Calculated properties

Q: What does BEEF-vdW on rescaled rev-vdW-DF2 geometries give for I in place of one Al atom 2.2 Å below the Al/Ir-terminated IrAl(110) surface (remark: the same calculation in rev-vdW-DF2 missed its lab check on pure metals; metastable, as the impurity lies over 1 eV lower away from the site)?
A: The incorporation energy of I in place of Al (I supplied by gaseous HI minus ½ H2, displaced atom going to crystalline Al) is 6.32 eV and the segregation energy relative to the equivalent site 4.4 Å below the surface (negative if this site is favored) is -1.05 eV.

Task: estimate the r2SCAN result for a Zn atom (bonded to 4 O; 3.53 Å from the defect) at an O vacancy holding one H (charge -1; as H on metal; the missing O was bonded to 4 Zn; nearest metals Zn at 1.9 Å, Zn at 2.1 Å, Zn at 2.1 Å, Zn at 2.8 Å and Zn at 3.0 Å) in a-InGaZnO (In:Ga:Zn = 1:1:4) (remark: such values missed their lab check; a learned potential made the glass; it may ionize in a larger cell; metals trap two of the electrons, and in HSE06 such forms are almost never as stable as charge +1).
Answer: ⁶⁷Zn quadrupole coupling C_Q (eQV_zz/h) 26.7 MHz and asymmetry parameter η of the electric field gradient tensor 0.45

Q: What does r²SCAN+rVV10 give for rock salt GaN with Ca on 8.33% of the cation sites and Ge on 8.33% of the cation sites (stress-free, one quasi-random Ga40Ca4Ge4N48 cell)?
A: The average AIM (Bader) charge of Ga is 1.72 e, the average AIM (Bader) charge of Ge is 2.08 e, the average AIM (Bader) charge of Ca is 1.44 e and the average AIM (Bader) charge of N is -1.73 e.

Task: estimate the PBE0-D3(BJ)//ωB97X-D3(BJ) result for the gas-phase EI fragmentation AlH2(NCO) + e⁻ → [AlH(NCO)]⁺ + H + 2e⁻ (remark: not checked against measurements).
Answer: thermochemical threshold at 0 K 10.78 eV

Task: estimate the r2SCAN result for cubic Au (Fm-3m) (in shear on (110) along [1-10], other stresses relaxed).
Answer: relative volume change at 1.4% shear strain 0.0 %, relative volume change at 3.5% shear strain 0.0 %, relative volume change at 7% shear strain 0.1 %, relative volume change at 10.5% shear strain 0.2 %, relative volume change at 12.2% shear strain 0.2 % and relative volume change at 14% shear strain 0.2 %

Task: estimate the r²SCAN+rVV10 result for the reaction [CH3O]* + Mo(NtBu)2(NMe2)2 → NMe2* + [CH3O]Mo(NtBu)2(NMe2) (Mo(NtBu)2(NMe2)2 = bis(tert-butylimido)bis(dimethylamido)molybdenum) at a full inhibitor layer of trimethoxy(propyl)silane (bound by Si(nPr)(OMe)3 → SiC5H13O2* + CH3O*; 1.7 per nm²), less one molecule per cell, on clean TiN(100) surface (1.78 nm² cell) (remark: not checked against measurements; the separated products may be too high).
Answer: overall reaction energy, separated reactants to separated products 0.40 eV

Q: What does PBEsol give for 4 atomic planes of hcp Ru(0001) sandwiched between two fcc Rh(111) electrodes (listed from the bottom up, strained by up to 0.4%, close-packed rows parallel, the two leads twinned) (remark: the same calculation in r2SCAN missed its lab check; an idealized interface)?
A: The Wad of the Ru/upper Rh interface is 5.49 J/m^2.

Task: estimate the transition-state theory on rev-vdW-DF2//r²SCAN+rVV10 result for the reaction O-[C4H12NSi]* + Hf(NEtMe)4 → O-Hf(NEtMe)3* + [C4H12NSi]NEtMe (Hf(NEtMe)4 = tetrakis(ethylmethylamido)hafnium) at a full inhibitor layer of bis(dimethylamino)dimethylsilane (bound by SiMe2(NMe2)2 + H* → SiC4H12N* + C2H7N; 1.7 per nm²) on OH-terminated amorphous HfO2 (6.7 OH nm⁻²) (1.19 nm² cell, gas at 10 Pa) (remark: not checked against measurements; a higher saddle may lie on the way; from a constrained structure, not a true saddle; one patch of a glass that a learned potential made; other bonds change too; the true top may be higher; with estimated vibrations).
Answer: base-10 logarithm of the per-site net rate in s⁻¹ at 150 °C, assuming no competing reactions -19.0, base-10 logarithm of the per-site net rate in s⁻¹ at 250 °C, assuming no competing reactions -16.5 and base-10 logarithm of the per-site net rate in s⁻¹ at 350 °C, assuming no competing reactions -14.7

Q: What does r²SCAN+rVV10//rev-vdW-DF2 give for the reaction Co(CH2CHCH2)(CO)2* → Co(CH2CHCH2)(CO)* + CO* on Si-terminated CoSi2(111) (remark: this method puts whole depositions too far uphill)?
A: The reaction energy E_rxn, non-interacting separate adsorbates is -1.20 eV.

Q: What does PBEsol ΔSCF on r²SCAN+rVV10 geometries give for a Cl atom (in Cl3MoO; bonded to Mo, and to Al of the surface; Cl-Mo 2.52 Å, Cl-surface Al 2.44 Å) of reacted MoOCl4 (split into Cl3MoO (on Al and Ni) and Cl (on Al and Ni)) on clean NiAl(110) surface (coverage 1.08 per nm²) (remark: its lab check passed, but had no case like this; other products may be lower)?
A: The Cl 2p3/2 XPS peak position on a Fermi-referenced binding-energy scale calibrated with one measured line is 198.60 eV.

Q: What does HSE06 give for Al on Si's site next to interstitial H in alpha-quartz SiO2 (P3221) (charge -1, spin 1/2, about C1 symmetry, nucleus: H with 6 O at 2.24 to 2.48 Å, 1 Al at 2.44 Å and 1 Si at 2.53 Å, part of the defect and with the most spin) (remark: this charge is never the stable one)?
A: The isotropic hyperfine constant a of the ¹H nucleus is 1432 MHz, the ¹H anisotropic hyperfine constant b (A∥ = a + 2b) is 2.22 MHz, the atomic spin population (Voronoi partitioning) is 0.829 electrons, the s-projected spin magnetization within the atom's PAW sphere is 0.382 electrons and the p contribution to the site's PAW-sphere spin magnetisation is 0.001 electrons.

Task: estimate the HSE06 on r²SCAN geometries result for rhombohedral LiO3Ta (R3c) (LiNbO3-type structure, in tension along [0001], other stresses relaxed) (remark: past the first instability in r2SCAN; on a coarse k-mesh that may miss the band edges).
Answer: band gap at the r2SCAN maximum stress 5.43 eV